MgLa₂FeO₆ in C2/m was studied in DFT-PBEsol, where its magnetization M equals 0.20 μB/atom. MgTaNi₂ in P4/mmm was studied in mBEEF, where its V/N equals 14.5 A^3/atom. Within DFT (LDA), Ba₃SSe₂ in P3̄m1 (+2% biaxial strain in the (11-20) plane) is found to have a V/N of 34.0 A^3/atom. PbSn₂MgTe₄ in Pmm2 was studied in DFT (r2SCAN) (remark: doubtful: the gap is so narrow that the bands may be crossed or inverted), where its calculated lowest direct bandgap equals 0.485 eV.